Computed values

According to r²SCAN, rhombohedral AgK2Cs3Sb2 (R-3m) (-4.5% biaxial strain parallel to (0001)) has a V/N of 38.8 Å³ per atom.